{"compound": "CaMgWMoO8", "space_group": "I-4, #82", "method": "r2SCAN", "average electron effective mass [m_e]": 2.06}
{"compound": "ordered Cd1.5Hg1.5Zn2BeS6", "space_group": "Cm, #8", "method": "LDA", "average electron effective mass [m_e]": 0.11}
{"compound": "ordered In0.75Ga0.25Se0.75S0.25", "space_group": "Pm, #6", "system": "2D form, 1-layer", "method": "r2SCAN+D3(BJ)", "average electron effective mass [m_e]": 0.20}
{"compound": "ordered GeSe0.5S1.5", "space_group": "P1, #1", "method": "LDA", "average electron effective mass [m_e]": 0.98}